Calculated properties

At the HISS+SOC level, a (100)-oriented surface of orthorhombic Pd2Al (space group Pnma) (film thickness 8.1 Å) shows a computed energy gap of 0.0 eV.